DFT results

compound  space group  system  theory  remark  surface energy [J/m2]
OP₂Sr₃  P4/mbm  (210) facet  r2SCAN+rVV10  may be polar  1.02
O₃TeTh₂  P4/nmm  (001) facet  r2SCAN+rVV10  -  0.20
AgF₈InZr  P1̄  (11̄0) facet  DFT-r2SCAN  -  0.43
AgCd₂Ga₂LiS₆  Pc  (100) facet  DFT-r2SCAN  may be polar  0.55
CaGa₂Pd₂  I4/mmm  (105) facet  DFT-PBEsol  -  1.14
AlCdSbSe  R3m  (011̄5) facet  r2SCAN+rVV10  may be polar  0.77
Gd₂H₂KS₂  I4/mmm  (001) facet  DFT-r2SCAN  -  0.26
C₂Ga₂Ta₃  P3̄m1  (0001) facet  DFT-r2SCAN  -  1.51
Al₂CuN₄P  Pmn2₁  (010) facet  DFT-r2SCAN  -  2.10
InAlF4  Cc  (100) surface  DFT-r2SCAN  may be polar  1.65
Al₂As₂Ir₃Pd₂RbZr₂  P3̄m1  (0001) facet  DFT-r2SCAN  -  0.44
two-layer pseudowollastonite (monocalcium silicate)  C2/c  (111̄) facet  r2SCAN+rVV10  -  1.08
GaHf  Cmcm  (001) facet  DFT-PBEsol  -  2.15
CoTi₂  I4/mmm  (105) facet  DFT-r2SCAN  -  2.23
Sr3LuGaO6  R-3c  (21-31) surface  DFT-r2SCAN  may be polar  1.33
FeN₄V₃  P6₃/mmc  (202̄1) facet  DFT-r2SCAN  -  2.70
CsTaWN4  P-3  (0001) surface  r2SCAN+rVV10  may be polar  0.61
Ge₄Lu₇O₂₀Tl  Pc  (101̄) facet  DFT-r2SCAN  -  1.03
ScHf7N10  P1  (221) surface  DFT-r2SCAN  -  1.38
Ca2CdS3  P-3m1  (01-13) surface  r2SCAN+rVV10  -  0.71
hexagonal tantalum disilicide  -  (101̄0) facet  DFT-r2SCAN  -  2.40
NNd₅Se₄  P2₁/m  (103̄) facet  DFT-r2SCAN  -  0.70
BCo₁₂Ir₁₇Mn₃  P3m1  (0001) facet  DFT-r2SCAN  -  1.84
N₈Nb₅  Cmm2  (131) facet  DFT-r2SCAN  perhaps lowered by a distortion  1.28